Calculations on PtTe2 (platinum ditelluride) [P-3m1, No. 164] with HSE06+D3(BJ) yield a mean density of states in a window of roughly ±0.4 eV centred on E_F of 0.322 states/eV per atom.

Calculations on Ca2FeAgO6 [R-3, No. 148] with PBEsol yield a lowest optical phonon frequency at Γ (imaginary shown as negative) of 47.41 cm^-1.

Calculations on MgHfAu4Zn2 [P4/mmm, No. 123] with HISS yield a mean density of states in a window of roughly ±0.2 eV centred on E_F of 0.286 states/eV per atom.

With r2SCAN+D3(BJ)-ATM, we obtain for Rb2LuScS4 [P2/m, No. 10] (remark: without LO-TO splitting) a highest-frequency Γ mode without LO–TO splitting of 298 cm^-1.

With HISS+SOC, we obtain for Y2Si3 [Imm2, No. 44] a mean density of states in a window of roughly ±0.2 eV centred on E_F of 0.245 states/eV per atom.

With r²SCAN, we obtain for Al2AsSb [R3m] (+0.5% uniaxial strain along [11-20]) a V/N of 26.2 Å3/atom.

With HSEsol, we obtain for Al3B2P3As2 [R3m, No. 160] a polycrystalline shear wave velocity of 4.374 km s⁻¹ and an elastic Debye temperature θ_D of 557.4 K.

With r²SCAN, we obtain for rutile iridium dioxide (under biaxial strain of -1.2% in the (110) plane) a lattice parameter a of 4.476 Å, a lattice parameter c of 3.124 Å, a D_calc of 11.90 g/cm³, an average nearest-neighbour interatomic distance of 1.948 Å, a shortest Ir–neighbor distance in the first coordination shell of 1.932 Å and a longest Ir bond length in the first coordination shell of 1.988 Å. When unstrained IrO2 (P42/mnm) is measured, the density is 11.7 g/cm³. When unstrained IrO2 (rutile, P42/mnm) is measured, a = 4.49, c = 3.14 Å.

Calculations on RbMgAgTe2 [I-4m2, No. 119] (under uniaxial strain of +1% in the [001] direction) with QSGW yield a calculated electronic band gap of 3.11 eV.

Calculations on Al3Ni2 [Immm] (-1% biaxial strain in the (100) plane) with r²SCAN yield a lattice parameter a of 2.827 Å, a lattice constant b of 3.596 Å, a lattice parameter c of 12.66 Å, a D_calc of 5.119 g/cm³, an average nearest-neighbour interatomic distance of 2.398 Å and a shortest Al–neighbor distance in the first coordination shell of 2.394 Å. Measurements on unstrained Al3Ni2 (P-3m1) find a density of 4.787 g/cm³ (X-ray).

Calculations on Rb4H4TeS3 [Cm, No. 8] with HSE06 yield a calculated minimum direct energy gap of 2.252 eV.

With r²SCAN, we obtain for Cd4Zn2S3Se3 [P3m1, No. 156] an enthalpy of formation of -0.80 eV per atom.

Calculations on HfPd2O6 [P-31m, No. 162] with r²SCAN (remark: without LO-TO splitting) yield a highest-frequency Γ mode without LO–TO splitting of 736 cm^-1.

With r²SCAN, we obtain for HgZn3SeTe3 [Pmm2, No. 25] (shear strain of +3.38% between the [100] and [010] directions) a strain energy per atom of 1.442 meV atom⁻¹ and a shear stress σ_s of 0.479 GPa.

Calculations on Ca2TaNO3 [Cmcm, No. 63] with WC yield a calculated minimum direct energy gap of 0.952 eV.

With HSE06+D3(BJ), we obtain for VTe2 (vanadium ditelluride) [P-3m1, No. 164] (remark: without LO-TO splitting) a highest-frequency Γ mode without LO–TO splitting of 269 cm^-1.

With HSE06, we obtain for bromellite (beryllia) (under uniaxial strain of -1% in the [1-100] direction) a calculated electronic band gap of 9.64 eV. As measured, unstrained BeO (P63mc) has a band gap of 10.6 eV.

With HSE06, we obtain for Ge2Bi2Se5 [R3m] a calculated minimum direct energy gap of 0.411 eV.

With optB88-vdW, we obtain for LiGaSeS [I212121] (+1.5% biaxial strain in the (001) plane) (remark: without LO-TO splitting) a highest-frequency Γ mode without LO–TO splitting of 364 cm^-1.

Calculations on BeMgCd2Te4 [P-42m, No. 111] with SevenNet-l3i5 (machine-learned potential) yield an enthalpy of formation of -0.53 eV per atom.

Calculations on SrMg2Ti2O7 [Imm2, No. 44] (at 8 GPa) with PBEsol (remark: without LO-TO splitting) yield a highest-frequency Γ mode without LO–TO splitting of 822 cm^-1.

Calculations on Mn3PdC [Pm-3m, No. 221] with N12 (remark: not the ground state) yield a calculated electronic band gap of 0.00 eV.

Calculations on Sr3Ga3Ge2SbO14 [P321, No. 150] (ε_biax = +3% in the (0001) plane, all other strains zero) with r2SCAN+D3(BJ) yield an ε(0) of 13.8.

Calculations on VFeCoSi [F-43m, No. 216] with PBEsol+DMFT yield a largest screened d-shell local moment in the paramagnetic phase of 0.699 μ_B and a maximum equal-time d-shell moment of 1.792 μ_B.

With r2SCAN+D4, we obtain for InAl2N3 [I-4m2, No. 119] a V/N of 11.9 Å3/atom.

Calculations on Mn2PtNi9 [P-3m1, No. 164] with r²SCAN yield a net spin moment of 1.20 Bohr magnetons per atom.

Calculations on YSc3C2S2 [P3m1, No. 156] with SCAN+rVV10 yield a mean density of states in a window of roughly ±0.2 eV centred on E_F of 0.029 states/eV per atom.

With HSE06, we obtain for Mg2CdZnS4 [I-42m] a bulk modulus K of 63 GPa.

Calculations on Hf2SnSSe5 [P3m1] (+2.4% uniaxial strain along [11-20]) with PET-OMAD-S+D3(BJ) (machine-learned potential) (remark: without LO-TO splitting) yield a highest-frequency Γ mode without LO–TO splitting of 289 cm^-1.

With HSEsol, we obtain for TiAu5 [Cmmm, No. 65] (at 15 GPa) a mean density of states in a window of roughly ±0.2 eV centred on E_F of 0.344 states/eV per atom, a DOS spin polarization near E_F of 8.44 % and a max. atomic spin moment m_s of 0.826 μ_B.

With HSE06, we obtain for K2SrOsO6 [Fm-3m] a calculated minimum direct energy gap of 2.166 eV.

With r²SCAN, we obtain for Cu4Ni2Sn3Sb3 [R32, No. 155] (under biaxial strain of +3% in the (11-20) plane) a mean density of states in a window of roughly ±0.4 eV centred on E_F of 0.398 states/eV per atom and a ⟨σ_∥⟩ (tension positive) of 3.819 GPa.